| Formula | System | Functional | Remark | Result |
|---|---|---|---|---|
| MFM capacitor of P4mm-phase BaTiO<sub>3</sub> (001) with its O-terminated RuO<sub>2</sub>(110) top and bottom electrodes shorted | 11 cation planes thick, ending in TiO2, rutile RuO2 strained to fit the film, abrupt single-domain model, polarity named as it started, planes counted from the interface that the polarization points away from | r2SCAN+rVV10 | not checked against measurements; the film didn't stay uniform, so its phase and any polarization are only the starting ones | N(E<sub>F</sub>) in cation plane 7 7.7e-05 per eV per cation; N(E<sub>F</sub>) in cation plane 8 1.8e-05 per eV per cation; N(E<sub>F</sub>) in cation plane 9 0.0011 per eV per cation; N(E<sub>F</sub>) in cation plane 10 0.00098 per eV per cation; N(E<sub>F</sub>) in cation plane 11 0.066 per eV per cation |
| a shorted capacitor of wurtzite Al0.67Sc0.33N (0001) between Pt(111) electrodes | 8 cation planes thick, ordered alloy with zigzag chains of the rarer cation, fcc Pt strained to fit the film, abrupt single-domain model, polarized from bottom to top, with one added H atom in the layer of cation plane 6 from the bottom, one per 55 Å², neutral cell, planes counted from the interface that the polarization points away from | r2SCAN+rVV10 | not checked against measurements | N(E<sub>F</sub>) in cation plane 7 0.0078 per eV per cation; N(E<sub>F</sub>) in cation plane 8 0.018 per eV per cation |
| short-circuited Pt(111)/wurtzite AlN(0001)/Pt(111) capacitor | 8 cation planes thick, fcc Pt strained to fit the film, abrupt single-domain model, with 1/3 N removed and 1/3 O added for each outermost cation at its top interface, polarized away from the top interface, planes counted from the interface that the polarization points away from | r2SCAN+rVV10 | not checked against measurements; an electrode reconstructed | N(E<sub>F</sub>) in cation plane 7 0.0049 per eV per cation; N(E<sub>F</sub>) in cation plane 8 0.010 per eV per cation |
| tetragonal PbZr<sub>0.5</sub>Ti<sub>0.5</sub>O<sub>3</sub>(001) thin film (space group P4mm) with chromium (001) top and bottom electrodes shorted together | 16 cation planes thick, ending in (Zr,Ti)O2 below and PbO above, ordered alloy, bcc Cr strained to fit the film, abrupt single-domain model, polarized toward the top interface, planes counted from the interface that the polarization points away from | r2SCAN+rVV10 | not checked against measurements | N(E<sub>F</sub>) in cation plane 7 1.1e-05 per eV per cation; N(E<sub>F</sub>) in cation plane 8 1.6e-05 per eV per cation; N(E<sub>F</sub>) in cation plane 9 5.6e-06 per eV per cation; N(E<sub>F</sub>) in cation plane 10 0.00013 per eV per cation; N(E<sub>F</sub>) in cation plane 11 5.8e-05 per eV per cation; N(E<sub>F</sub>) in cation plane 12 0.0012 per eV per cation |
| tetragonal P4mm KNbO<sub>3</sub>(001) slab between two TiN(001) contacts held at the same potential | 16 cation planes thick, ending in NbO2 below and KO above, rock-salt TiN strained to fit the film, started as one domain, polarized toward the top interface, polarity named as it started, planes counted from the interface that the polarization points away from | r2SCAN+rVV10 | not checked against measurements; the electrode is strained by up to 6.0%; the film split into two opposed domains, so its polarization and field are only means | N(E<sub>F</sub>) in cation plane 7 0.80 per eV per cation; N(E<sub>F</sub>) in cation plane 8 0.012 per eV per cation; N(E<sub>F</sub>) in cation plane 9 1.0 per eV per cation; N(E<sub>F</sub>) in cation plane 10 0.012 per eV per cation; N(E<sub>F</sub>) in cation plane 11 0.76 per eV per cation; N(E<sub>F</sub>) in cation plane 12 0.0084 per eV per cation |
| short-circuited TiN(111)/Pca2_1-ZrO<sub>2</sub>(001)/TiN(111) heterostructure with each electrode terminated by its Ti plane | 8 cation planes thick, rock-salt TiN strained to fit the film, abrupt single-domain model, polarization counted from cubic fluorite, with 1/2 N added for each outermost cation at its top interface, polarized toward the top interface, planes counted from the interface that the polarization points away from | r2SCAN+rVV10 | not checked against measurements | N(E<sub>F</sub>) in cation plane 7 0.049 per eV per cation; N(E<sub>F</sub>) in cation plane 8 0.18 per eV per cation |
| shorted capacitor of polar (Pca21) Hf0.5Zr0.5O2 (001) on Ti-ended TiN(111) and under Au(111) | 8 cation planes thick, ordered alloy, rock-salt TiN and fcc Au strained to fit the film, abrupt single-domain model, polarization counted from cubic fluorite, polarized away from the top interface, planes counted from the interface that the polarization points away from | r2SCAN+rVV10 | not checked against measurements; the film became distorted at an interface | N(E<sub>F</sub>) in cation plane 7 0.034 per eV per cation; N(E<sub>F</sub>) in cation plane 8 0.30 per eV per cation |
| short-circuited ZrB<sub>2</sub>(0001)/Pca2_1-Hf<sub>0.5</sub>Zr<sub>0.5</sub>O<sub>2</sub>(001)/ZrB<sub>2</sub>(0001) heterostructure with each electrode terminated by its Zr plane | 8 cation planes thick, ordered alloy, AlB2-type ZrB2 strained to fit the film, abrupt single-domain model, polarization counted from cubic fluorite, polarized from bottom to top, with one O moved from the film's outermost layer into the electrode at the bottom interface, one per 79 Å², neutral cell, planes counted from the interface that the polarization points away from | r2SCAN+rVV10 | not checked against measurements; the film became distorted at an interface | N(E<sub>F</sub>) in cation plane 7 0.067 per eV per cation; N(E<sub>F</sub>) in cation plane 8 0.25 per eV per cation |
| short-circuited TiN(111)/Pca2_1-Hf<sub>0.5</sub>Zr<sub>0.5</sub>O<sub>2</sub>(001)/TiN(111) heterostructure with each electrode terminated by its Ti plane | 8 cation planes thick, ordered alloy, rock-salt TiN strained to fit the film, abrupt single-domain model, polarization counted from cubic fluorite, with Zr in place of all the outermost cations at its top interface, polarized toward the top interface, planes counted from the interface that the polarization points away from | r2SCAN+rVV10 | not checked against measurements | N(E<sub>F</sub>) in cation plane 7 0.074 per eV per cation; N(E<sub>F</sub>) in cation plane 8 0.40 per eV per cation |
| a shorted capacitor of polar (Pca21) ZrO2 (001) between Cr(110) electrodes | 8 cation planes thick, bcc Cr strained to fit the film, abrupt single-domain model, polarization counted from cubic fluorite, planes counted from the interface that the polarization points away from | r2SCAN+rVV10 | not checked against measurements | N(E<sub>F</sub>) in cation plane 7 0.012 per eV per cation; N(E<sub>F</sub>) in cation plane 8 0.18 per eV per cation |